Computed values

Q: What does r²SCAN give for the (110) surface of MgRuCoSi (F-43m) (6.2 Å film)?
A: The mean distance to the nearest neighbour is 2.440 Å, the distance between the film's outermost nuclei is 5.100 Å and the shortest distance between two atoms is 2.357 Å.

Task: estimate the HSE result for the (110) PbCO<sub>2</sub>Cl surface (C2/m, no. 12) (slab thickness = 4.1 Å).
Answer: mean distance to the nearest neighbour 1.759 Å, distance between the film's outermost nuclei 2.491 Å and shortest distance between two atoms 1.245 Å

Task: estimate the r²SCAN result for the (110) CaLaNiCu surface (Amm2, no. 38) (slab thickness = 5.7 Å).
Answer: mean distance to the nearest neighbour 2.544 Å, distance between the film's outermost nuclei 5.392 Å and shortest distance between two atoms 2.335 Å

Q: What does r²SCAN give for the (100) HfTiCu<sub>3</sub> surface (P4/nmm, no. 129) (slab thickness = 4.8 Å)?
A: The mean distance to the nearest neighbour is 2.571 Å, the distance between the film's outermost nuclei is 3.104 Å and the shortest distance between two atoms is 2.512 Å.